Computed values

Within LDA, ordered Ga0.5Al0.5Sb [R3m, #160] is found to have an a-axis length of 4.311 angstrom and a unit-cell parameter c of 21.11 angstrom.

Within LAK, ordered NbMoSe1.5S1.5 [Pm, #6] is found to have a density of electronic states g(E) within roughly 0.4 eV on either side of the Fermi level of 0.354 states/eV per atom.

As on the S site in Cd3S2Se [I4/mmm, #139] (10% As doping) was studied in GGA-PBEsol (remark: doubtful), where its density of electronic states g(E) within roughly 0.4 eV on either side of the Fermi level equals 0.226 states/eV per atom.

SrCaTiSnO6 [I-4, #82] was studied in SCAN, where its calculated VBM–CBM gap equals 3.32 eV.